First-principles data

r²SCAN predicts that V substituting for Nb in fergusonite YNbO4 (C2/c) (1 in 4) has an energy of substitution of 1.36 eV.
HSE predicts that As substituting for Si (8-fold site) in Nb5Si4 (P63/mcm) (1 in 16) has an energy of substitution of 0.59 eV.
r²SCAN predicts that the CoSrSi(1 0 0) surface (P4/nmm) (9.7 Å thick) has a calculated energy band gap of 0.00 eV.
HSE gives a neutral N vacancy in In<sub>3</sub>NSb<sub>2</sub> (I-4m2) (30-site supercell) a D(E) averaged from about 0.4 eV below to about 0.4 eV above E<sub>F</sub> of 0.239 states/eV per atom.
HSE gives Mo substituting for Ti (site 1 of 3) in HfTi3C2N2 (P4mm) (1 in 12) a D(E) averaged from about 0.4 eV below to about 0.4 eV above E<sub>F</sub> of 0.240 states/eV per atom.
GGA-PBEsol predicts that ZnCu<sub>4</sub>Ca<sub>2</sub>Ge<sub>3</sub> (P-4m2) has a unit-cell parameter a of 4.096 Å and a c-axis lattice parameter of 9.993 Å.
mBEEF predicts that a neutral Hf vacancy in Ti<sub>2</sub>HfC<sub>3</sub> (I4/mmm) (30-site supercell) has a D(E) averaged from about 0.4 eV below to about 0.4 eV above E<sub>F</sub> of 0.234 states/eV per atom.
HSE predicts that the AlNiNO(1 0 0) surface (P4/nmm) (7.1 Å thick) has a work function of 4.29 eV.
HSE predicts that NaSr2O6At (Fm-3m) has a v<sub>L</sub> (polycrystal) of 5.058 km s⁻¹, a transverse elastic wave velocity in the polycrystal of 2.889 km s⁻¹ and a Debye temperature Θ<sub>D</sub> from the average sound velocity of 394.1 K.
GGA-PBEsol predicts that γ-Ta<sub>2</sub>Ba<sub>4</sub>O<sub>9</sub> (P6<sub>3</sub>/m) has a formation energy per atom of -3.07 eV/atom.
GGA-PBEsol predicts that the NiHfGe<sub>2</sub>(1 0 0) surface (Pmn2<sub>1</sub>) (3.9 Å thick) has a D(E) averaged from about 0.2 eV below to about 0.2 eV above E<sub>F</sub> of 0.418 states/eV per atom.
GGA-PBEsol gives the AlBa<sub>2</sub>SiP(0 1 0) surface (P2<sub>1</sub>/m) (17.3 Å thick) a valence band maximum below the vacuum level of 3.01 eV.
GGA-PBEsol gives the hexagonal SnNi<sub>3</sub>(0001) surface (8.4 Å thick) a work function of 4.86 eV.
mBEEF gives W at the Sc position (next to 3 C) in GaSc<sub>3</sub>CN (P-3m1) (sublattice concentration 1/18) a D(E) averaged from about 0.4 eV below to about 0.4 eV above E<sub>F</sub> of 0.350 states/eV per atom.
HSE predicts that Cl at the I position in a sheet of ordered AuBr<sub>0.5</sub>I<sub>0.5</sub> (sublattice concentration 1/9) (remark: doubtful) has a valence band maximum below the vacuum level of 5.55 eV.
TPSS predicts that an ultrathin sheet of ordered Sb<sub>2</sub>S<sub>1.5</sub>Te<sub>1.5</sub> (P2/m) (1 monolayer) has an EA of 4.92 eV.